compound	space group	theory	remark	mixing energy relative to InTe and InS in the I4/mcm structure [meV/atom]
ordered InTe0.5S0.5	#46	DFT (LDA)	doubtful: the cell and its end members may not have kept one structure	26.36